1. B2 AgMg, single-crystalline, specularity parameter p = 0, average over crystal orientations: r2SCAN + a Boltzmann size-effect model (remark: not checked against measurements; its bulk resistivity comes from a calculation that missed its lab check) resistivity at 295 K for a film thickness of 5 nm 11.9 μΩ-cm, resistivity at 295 K for a film thickness of 10 nm 8.06 μΩ-cm, resistivity at 295 K for a film thickness of 20 nm 5.92 μΩ-cm, resistivity at 295 K for a film thickness of 50 nm 4.53 μΩ-cm
2. cubic AlPdLi2 [F-43m, no. 216], single-crystalline, specularity parameter p = 0, average over crystal orientations: PBEsol + a Boltzmann size-effect model (remark: not checked against measurements; its bulk resistivity comes from a calculation that missed its lab check) resistivity at 295 K for a film thickness of 5 nm 14.8 μΩ-cm, resistivity at 295 K for a film thickness of 10 nm 11.1 μΩ-cm, resistivity at 295 K for a film thickness of 20 nm 9.10 μΩ-cm, resistivity at 295 K for a film thickness of 50 nm 7.91 μΩ-cm
3. NiB [Cmcm], (101) top surface, current in that plane and perpendicular to [10-1], single crystal with fully diffuse surfaces: r2SCAN + a Boltzmann size-effect model (remark: not checked against measurements; its bulk resistivity comes from a calculation that missed its lab check) resistivity at 295 K for a film thickness of 5 nm 21.1 μΩ-cm, resistivity at 295 K for a film thickness of 10 nm 15.6 μΩ-cm, resistivity at 295 K for a film thickness of 20 nm 12.5 μΩ-cm
4. cubic AlScAu2 [Fm-3m, no. 225], (111) surface orientation, [10-1] transport direction, no grain boundaries, purely diffuse surface scattering: r2SCAN + a Boltzmann size-effect model (remark: not checked against measurements; its bulk resistivity comes from a calculation that missed its lab check; the phonons aren't converged; the lattice has imaginary phonons at 295 K in one or more functionals) resistivity at 295 K for a film thickness of 5 nm 55.8 μΩ-cm, resistivity at 295 K for a film thickness of 10 nm 48.6 μΩ-cm, resistivity at 295 K for a film thickness of 20 nm 45.3 μΩ-cm
5. L10 CdPd, single-crystalline, specularity parameter p = 0, average over crystal orientations: PBEsol + a Boltzmann size-effect model (remark: not checked against measurements; its bulk resistivity comes from a calculation that missed its lab check) resistivity at 295 K for a film thickness of 5 nm 14.5 μΩ-cm, resistivity at 295 K for a film thickness of 10 nm 9.41 μΩ-cm, resistivity at 295 K for a film thickness of 20 nm 6.54 μΩ-cm, resistivity at 295 K for a film thickness of 50 nm 4.64 μΩ-cm
6. tetragonal Mg [I4/mmm, no. 139], (101) surface orientation, [11-1] transport direction, no grain boundaries, purely diffuse surface scattering: r2SCAN + a Boltzmann size-effect model (remark: in this method it relaxed into a higher symmetry; the lattice has imaginary phonons at 295 K in one or more functionals) resistivity at 295 K for a film thickness of 5 nm 10.6 μΩ-cm, resistivity at 295 K for a film thickness of 10 nm 7.12 μΩ-cm, resistivity at 295 K for a film thickness of 20 nm 5.21 μΩ-cm
7. hexagonal Pd5Sr [P6/mmm, no. 191], (10-11) surface orientation, [-12-10] transport direction, no grain boundaries, purely diffuse surface scattering: r2SCAN + a Boltzmann size-effect model (remark: not checked against measurements; its bulk resistivity comes from a calculation that missed its lab check) resistivity at 295 K for a film thickness of 5 nm 36.0 μΩ-cm, resistivity at 295 K for a film thickness of 10 nm 28.9 μΩ-cm, resistivity at 295 K for a film thickness of 20 nm 25.2 μΩ-cm
8. orthorhombic CuS2 [Pnnm, no. 58], (111) surface orientation, [10-1] transport direction, no grain boundaries, purely diffuse surface scattering: r2SCAN + a Boltzmann size-effect model (remark: not checked against measurements; its bulk resistivity comes from a calculation that missed its lab check) resistivity at 295 K for a film thickness of 5 nm 29.6 μΩ-cm, resistivity at 295 K for a film thickness of 10 nm 24.5 μΩ-cm, resistivity at 295 K for a film thickness of 20 nm 21.9 μΩ-cm